compound  symmetry  case  method  me* [m_0]  lab value
WSeS  P-6m2  SL with (m, n) = (4, 4)  revPBE  0.58  -
Cu₂InGaO₄  P-6m2  SL with (m, n) = (2, 2)  RPBE+D3  0.46  -
BaSrTi₂O₆  P4/mmm  SL with (m, n) = (1, 1)  GGA-PBE  0.58  -
cubic BaTiO₃  -  -  GLLB-SC  0.77  BaTiO3 (P4mm): electron mass 6.5 m_e (n-type)
SnGeSeTe  Pmc2₁  -  r²SCAN  0.18  -
H₂Cd₂O₂BrCl  P3m1  SL with (m, n) = (1, 1)  GGA-PBE  0.28  -
ordered WS₁.₅Se₀.₅  P3m1  -  DFT-LDA  0.48  -
Cs₂TlInCl₆  Fm-3m  SL with (m, n) = (1, 1)  GGA-PBE  0.40  -